{"compound": "CdBiSbTe", "space_group": "R3m, no. 160", "method": "r2SCAN", "formation energy from the elements [eV/atom]": -0.16}